Simulation summary

| Compound | Space group | Method | Result |
|---|---|---|---|
| Nb2Pt2S6TeSe | Cm | r2SCAN+D3(BJ) | mean distance from Se to its 4 nearest neighbours 2.752 Å; mean distance from Te to its 4 nearest neighbours 2.841 Å |
| Mg8Zn2S8TeSe | Cm | DFT-PBEsol | mean distance from Se to its 4 nearest neighbours 2.485 Å; mean distance from Te to its 4 nearest neighbours 2.622 Å |
| Cd2Hg2ZnSe5 | Cm | hybrid DFT (HSE06) | mean distance from Se to its 4 nearest neighbours 2.630 Å |
| Sc5GeSe5 | C2/m, #12 | DFT (r2SCAN) | mean distance from Se to its 4 nearest neighbours 2.725 Å |
| Mg2Cu4SiGeSe4S4 | Amm2, #38 | hybrid DFT (HSE06) | mean distance from Se to its 4 nearest neighbours 2.445 Å |
| Be3Se2S | C2/m, #12 | HSE06+D3 | mean distance from Se to its 4 nearest neighbours 2.234 Å; mean distance from S to its 4 nearest neighbours 2.101 Å |
| HgCd4S2Se3 | Cm, #8 | DFT (r2SCAN) | mean distance from Se to its 4 nearest neighbours 2.655 Å |
| Bi3In3SeS7 | Cm, #8 | DFT (r2SCAN) | mean distance from Se to its 4 nearest neighbours 2.844 Å; mean distance from S to its 4 nearest neighbours 2.758 Å |
| Mg10SeSTe8 | C222 | hybrid DFT (HSE06) | mean distance from Se to its 4 nearest neighbours 2.631 Å |
| Zn3Hg2Se2STe2 | Cm, #8 | hybrid DFT (HSE06) | mean distance from Se to its 4 nearest neighbours 2.581 Å; mean distance from S to its 4 nearest neighbours 2.463 Å |
| Zn2Mg4S4TeSe | Cm, #8 | DFT-PBEsol | mean distance from Se to its 4 nearest neighbours 2.524 Å; mean distance from Te to its 4 nearest neighbours 2.680 Å |
| BiIn2Se2S2 | Imma, #74 | DFT (r2SCAN) | mean distance from Se to its 4 nearest neighbours 2.840 Å |
| V3Se3S | Cm, #8 | DFT (r2SCAN) | mean distance from Se to its 4 nearest neighbours 2.598 Å; mean distance from S to its 4 nearest neighbours 2.419 Å |
| Ga2Zr4Se3S5 | Cm, #8 | DFT-PBEsol | mean distance from Se to its 4 nearest neighbours 2.749 Å; mean distance from S to its 4 nearest neighbours 2.655 Å |
| Cd8Se3STe4 | Pm, #6 | DFT-PBEsol | mean distance from Se to its 4 nearest neighbours 2.672 Å; mean distance from S to its 4 nearest neighbours 2.588 Å |
| Cu2Ga4P2Se3S | C2 | hybrid DFT (HSE06) | mean distance from Se to its 4 nearest neighbours 2.434 Å; mean distance from S to its 4 nearest neighbours 2.315 Å |
| Ag10Te4SeS | C2 | DFT (r2SCAN) | mean distance from Se to its 4 nearest neighbours 2.575 Å; mean distance from S to its 4 nearest neighbours 2.460 Å |
| ZnCd4Se2S3 | P1, #1 | hybrid DFT (HSE06) | mean distance from Se to its 4 nearest neighbours 2.626 Å |
| Na2RbCsSeS | Imm2, #44 | hybrid DFT (HSE06) | mean distance from Se to its 4 nearest neighbours 2.943 Å |
| Cu8TeSe3S4 | P1, #1 | DFT-PBEsol | mean distance from Se to its 4 nearest neighbours 2.385 Å |
| MnCo4AgTe5Se3 | Cm, #8 | DFT (r2SCAN) | mean distance from Se to its 4 nearest neighbours 2.450 Å; mean distance from Te to its 4 nearest neighbours 2.590 Å |
| HgCdMg2TeSe3 | P1, #1 | DFT (r2SCAN) | mean distance from Se to its 4 nearest neighbours 2.634 Å |
| CdHg2Se3 | Cc | DFT (r2SCAN) | mean distance from Se to its 4 nearest neighbours 2.674 Å |
| Zn3SSe2 | Cc, #9 | hybrid DFT (HSE06) | mean distance from Se to its 4 nearest neighbours 2.462 Å |